First-principles data

BEEF-vdW gives trigonal KSbS₂ (P3̄m1, #164) a Debye temperature from elastic constants of 279.4 K.

LDA gives tetragonal GaBiO₂S (P4mm, #99) a Debye temperature from elastic constants of 334.0 K.

vdW-DF3-opt2 gives orthorhombic AuSr₂Sb (Amm2, #38) a Debye temperature from elastic constants of 175.9 K.

r²SCAN gives tetragonal Sc₂SbTe (P4/mmm, #123) a Debye temperature from elastic constants of 307.2 K.

HSE06 predicts that Sc4Bi3Te (Cmmm) has a Debye temperature from elastic constants of 253.8 K.

HSEsol predicts that Y3FeSb (Pm-3m) has a Debye temperature from elastic constants of 255.9 K.

PBEsol gives rhombohedral Al₇N₃Sb₄ (R3, #146) a Debye temperature from elastic constants of 310.6 K.

PBEsol gives tetragonal AlZn₂LiO₄ (I4̄2m, #121) a Debye temperature from elastic constants of 494.6 K.

PBEsol gives Mg3HgZn4Se8 (P3m1) a Debye temperature from elastic constants of 225.4 K.

PBEsol gives Gd3GaO (P-4m2) a Debye temperature from elastic constants of 288.8 K.

PBEsol predicts that Ni2AgSb (Fm-3m) has a Debye temperature from elastic constants of 248.5 K.

PET-MAD-S 1.6 (machine-learned potential) predicts that monoclinic Si₂SeO₃ (C2, #5) has a Debye temperature from elastic constants of 410.0 K.

PBEsol predicts that monoclinic Sn₂TiWS₈ (C2/m, #12) has a Debye temperature from elastic constants of 266.9 K.

PET-OMAD-S (machine-learned potential) gives orthorhombic Al₃Ga₂InSb₆ (Pmm2, #25) a Debye temperature from elastic constants of 245.9 K.

r²SCAN predicts that B2PAs (I-42d) has a Debye temperature from elastic constants of 853.0 K.

PBEsol gives orthorhombic PtSrO₃ (Cmcm, #63) a Debye temperature from elastic constants of 411.7 K.